monoclinic BiSb3SeTe5 (Cm) by PBE+D3(BJ) => computed energy gap between occupied and unoccupied states 0.123 eV, computed maximum gap around the Fermi energy 0.268 eV
triclinic ordered Sb2Se0.5S2.5 (P1), neutral antimony vacancy (VSb) (site 4 of 4), 30-site supercell by LDA => computed energy gap between occupied and unoccupied states 0.000 eV
WMoS4 (P-3m1), neutral S vacancy (site 3 of 4), 48-atom cell by PBE+D3(BJ) => computed energy gap between occupied and unoccupied states 0.100 eV
GeSb2S2Te2, neutral S-on-Te antisite (next to 3 Sb) in a sheet, 28-atom cell by PBEsol => computed energy gap between occupied and unoccupied states 0.082 eV
orthorhombic ZrPtSi (Pnma) by PBEsol => computed energy gap between occupied and unoccupied states 0.000 eV
rock-salt strontium sulfide, nitrogen substituting for sulfur (NS), 1 of 16 replaced by HSE06 => computed energy gap between occupied and unoccupied states 2.065 eV, net magnetic moment of the simulation cell (spin only) 1 μ_B, highest spin magnetic moment among all atomic sites 0.556 μ_B
tetragonal HfThSi2O8 (I-4m2), phosphorus substituting for oxygen (PO) (site 1 of 2), 1 of 24 replaced by HSEsol => computed energy gap between occupied and unoccupied states 1.854 eV, net magnetic moment of the simulation cell (spin only) 1 μ_B, highest spin magnetic moment among all atomic sites 0.280 μ_B
MnCoF4 (Cmm2), Cl substituting for F (next to 2 Co and 1 Mn), 1 in 16 by LDA+U => computed energy gap between occupied and unoccupied states 1.933 eV